{"compound": "a single W adatom on Al(111) under 1.5% of biaxial tension", "method": "r²SCAN+rVV10", "distance to the nearest Al atom (at its lowest site) [Å]": 2.40, "height above the clean surface's outermost atom (at its lowest site) [Å]": 1.19, "magnitude of its Hirshfeld spin moment (at its lowest site) [μB]": 0.87}